{"formula": "CdSnSbP", "sg": "Cc", "xc": "r2SCAN with spin–orbit coupling", "remark": "The undoped crystal's own electrons and holes change the coefficient by 10 μV/K or more up to 10¹⁸ per cm³ at 600 K and up to 10¹⁹ at 900 K, and the second set's often at heavier doping and lower temperature too. Those values, of which some even have their sign reversed, hang on the gap, and on giving electrons and holes the same relaxation time. r2SCAN usually makes a gap too narrow. HSE06 gives these bands a gap of 0.56 eV", "undoped Seebeck coefficient (300 K) [μV/K]": -299, "undoped Seebeck coefficient (600 K) [μV/K]": -168, "undoped Seebeck coefficient (900 K) [μV/K]": -121}
{"formula": "Ag2BeSiTe4", "sg": "#82", "xc": "r2SCAN+rVV10", "remark": "without LO-TO splitting", "highest zone-center phonon frequency [cm-1]": 438}